Rh3Ca2O7 (space group C2/m, no. 12) / r2SCAN / E_form: -1.7 eV/atom
CrInFe2Se6 (space group P21/m, no. 11) / r2SCAN / E_form: -0.5 eV/atom